[HSE06] c-Si(110), Si-terminated, with Si beneath, from the bulk band edges: ionization potential = 5.48 eV [lab value: ionisation energy = 5.3 eV (single crystal, (110) face, clean reconstructed surface)]